Simulation summary

[optB88-vdW//rev-vdW-DF2] reaction Ni(CH3N(CH3)CH2C(CH3)O)* → Ni* + CH3N(CH3)CH2C(CH3)O* on Ni-terminated δ-Ni2Si(100) (axes b < a < c) (remark: this method puts whole depositions too far uphill): reaction energy (each species adsorbed separately) = 0.05 eV
[transition-state theory on HSE06-D3(BJ)//r²SCAN+rVV10] amorphous SiO2 film surface with an areal OH density of 4.1/nm², reaction O-H* + Hf(NMe2)4 → O-Hf(NMe2)3* + HNMe2 (Hf(NMe2)4 = tetrakis(dimethylamido)hafnium) at a full inhibitor layer of butyl(dimethylamino)dimethylsilane (bound by SiMe2(nBu)(NMe2) + H* → SiC6H15* + C2H7N; 2.1 per nm²), 1.45 nm² supercell, gas pressure 10 Pa (remark: not checked against measurements; from a constrained structure, not a true saddle; one patch of a glass that a learned potential made; the slab has a lower form; the true top may be higher; with estimated vibrations): log10 of the net rate per site in s⁻¹, ignoring competing reactions (150 °C) = -9.5, log10 of the net rate per site in s⁻¹, ignoring competing reactions (250 °C) = -8.7, log10 of the net rate per site in s⁻¹, ignoring competing reactions (350 °C) = -8.2
[HSE06-D3(BJ)//r²SCAN+rVV10] H-covered Si(001)-2×1, with one P atom just under the site, reaction SiH4(g) + H* → SiH3* + H2(g) (exchange with a surface group; the molecule's Si atom gives one of its own H atoms to the leaving group, and takes the surface's) at a surface Si atom, 2.36 nm² cell (remark: not checked against measurements; its electronic state is in doubt): activation barrier (from the adsorbed state) = 2.50 eV, transition-state energy (relative to the separated reactants) = 2.20 eV, reverse barrier (from the adsorbed products) = 2.50 eV, overall barrier (largest rise from any state to a later one, desorption included) = 2.50 eV
[LAK on r²SCAN geometries] low-density a-InGaZnO4 (ρ = 5.24 g/cm³), O atom (bonded to 2 Ga and 1 Zn; 3.31 Å from the defect) at an O vacancy (charge 0; the missing O was bonded to 2 In and 1 Zn; nearest metals In at 1.6 Å, In at 1.7 Å, Zn at 2.2 Å, Ga at 3.2 Å and Zn at 3.3 Å) (remark: such values missed their lab check; a learned potential made the glass): quadrupole coupling C_Q of ¹⁷O = 4.47 MHz
[PBEsol] tantalum (110) surface with a quarter of its top-layer atoms replaced by molybdenum (remark: the added element's arrangement is assumed): work function = 4.75 eV
[harmonic transition-state theory on optB88-vdW//rev-vdW-DF2] MoSi2(10-11) surface reaction SiFI2* → SiI2* + F* (hexagonal crystal structure, Si-terminated slab) (remark: the same calculation in rev-vdW-DF2 missed its lab check on barriers; an adsorbate has partly split): log10 of the forward rate constant in s⁻¹ (200 °C) = 5.1, log10 of the forward rate constant in s⁻¹ (300 °C) = 6.4, log10 of the forward rate constant in s⁻¹ (400 °C) = 7.3
[r²SCAN+rVV10] Si(111):Br (1 Br per top Si), etch step (*Si)3SiBr + HF(g) → (*Si)3SiF + HBr(g) (HF replacing Br), cell area 1.15 nm² (remark: its k-points omit Γ, so the gap may be too wide): highest occupied level of the slab (before the step, relative to vacuum) = -5.68 eV, lowest unoccupied level of the slab (before the step, relative to vacuum) = -4.40 eV, highest occupied level of the slab (after the step, with any gaseous product gone, relative to vacuum) = -5.78 eV
[LAK on r²SCAN geometries] amorphous mixed oxide of indium, gallium and zinc in the atomic proportions 1:3:6, Ga atom (bonded to 4 O; 3.88 Å from the defect) at interstitial H (charge -1; as H on metal; nearest metals Zn at 1.6 Å, Zn at 1.7 Å, Zn at 2.7 Å, Zn at 3.0 Å and Zn at 3.0 Å) (remark: such values missed their lab check; a learned potential made the glass; usually not the lowest form at this charge): quadrupole coupling C_Q of ⁷¹Ga = 21.9 MHz
[RPBE//rev-vdW-DF2] the reaction Al(C2H5)I2* → Al(C2H5)I* + I* on Al/Sc-terminated Al3Sc(111) (remark: this method puts whole depositions too far uphill): reaction energy (each species adsorbed separately) = -0.20 eV
[PBEsol on r²SCAN geometries] tungsten (space group No. 223), Cu_{i} (remark: not checked against measurements): solution energy (against bulk Cu) = 5.85 eV
[r²SCAN] Ge (space group Fd-3m), in compression along [111], other stresses relaxed: transverse strain (perpendicular to the load and to [1-10], at 20% compressive strain) = 6.6 %
[scalar-relativistic ωB97M-V] isolated neutral Ca–Sb atom pair, ΔE = E_pair − ΣE_atom, lowest electronic state identified (remark: not checked against measurements): interaction energy (0.25 Å apart) = 10501.2 eV, interaction energy (0.3 Å apart) = 6885.5 eV, interaction energy (0.35 Å apart) = 4643.9 eV, interaction energy (0.4 Å apart) = 3263.1 eV, interaction energy (0.45 Å apart) = 2372.0 eV, interaction energy (0.5 Å apart) = 1777.0 eV
[r²SCAN-D4/SMD//B3LYP-D4 with no outer waters] aqueous conversion of [Co(SO4)2(H2O)4]²⁻ (octahedral, quartet, ligand bound by 2 sulfuryl O) to [Co(SO4)2(H2O)3]²⁻ (octahedral, quartet, ligand bound by 3 sulfuryl O), balanced by liquid water; ligand, in any protonation state: sulfate (remark: not checked against measurements): standard Gibbs energy change at 25 °C = 4.8 kJ/mol
[ωB97M-V//r²SCAN+rVV10] hexafluorobutadiene adsorbed on amorphous Si3N4 with 4.3 NH2 and 4.3 NH per nm², coverage 0.86 per nm², reacted: split into C4F5 (on N) and F (on Si), 1 C-F bond opened (remark: not checked against measurements; one small patch, and a learned potential made the glass; the surface is metastable, as it has a lower form; other products may be lower): reactive adsorption energy from the gas (negative if exothermic) = -2.56 eV
[ωB97M-V/SMD//B3LYP-D4] Si-N cleavage reaction in silicon nitride wet etching by aqueous H2F3⁻ (model cluster Si(NHSiH3)2(OH)-NHSiH3), associative alternative to the lowest reaction path identified, at 1 M etchant with 3 more explicit waters (remark: this method missed its lab check; ωB97M-V's Si-N barriers are far below those from measured etch rates): Gibbs energy barrier at 25 °C (largest rise from the reactants or any minimum reached first) = 39.7 kJ/mol
[RPBE//rev-vdW-DF2] SiI4* on Si-terminated t-WSi2(112) (remark: the same calculation in rev-vdW-DF2 missed its lab check; a pose with a barely broken bond is lower; some starts fell apart, so it may be short-lived): adsorption energy (negative if bound) = 0.31 eV, formation energy (against HI(g), SiH4(g) and H2(g)) = -2.01 eV